DFT results

When the recoil ejection of HfBr3 from the surface of initially clean a-HfO2 carrying 7.5 HBr per square nanometre (kick along the outward normal to the group HfBr3 as a whole, which has 2 Hf-Br and 1 Hf-O bonds to the surface and whose Hf lies 1.29 Å below the highest atom, 1.19 nm² cell at 0 K) is calculated with r²SCAN molecular dynamics (remark: not checked against measurements; may be off, as the trajectory didn't conserve energy well; a learned potential made the glass; the threshold for a recoil of one of its atoms alone could be quite different), the threshold energy for recoil ejection of Hf in the form of HfBr3(OH) is 3.43 eV.